At the AM05 level, K3MgCoBiO6 in C2, #5 (remark: doubtful: it includes the strain energy of another functional's geometry) shows an energy relative to the composition-weighted average of K3Mg2BiO6 and K3Co2BiO6 in their C2/m forms of 4.448 meV per atom.